aluminum nitride (AlN), V_N–Be_Al pair, minimum-energy configuration at every charge state
functional: HSE06 hybrid DFT
remark: not checked against measurements
V_rel (q = 0): -4.9 Å^3
rate of change of formation energy with (001) in-plane biaxial tensile strain at charge 0: 67 meV/%
rate of change of the formation energy with uniaxial-stress tensile strain along [100], q = 0, lowest value over orientations: 1 meV/%
strain sensitivity of the defect formation energy under [100] uniaxial tensile stress, signed maximum over orientations (q = 0): 70 meV/%